DFT results

Task: estimate the ωB97X-D3(BJ) result for the gas-phase insertion reaction of SiHCl with TiBr4 giving Ti(SiHBrCl)Br3.
Answer: Hirshfeld charge on Ti in the product 0.27 e and Hirshfeld charge on Si in the product 0.19 e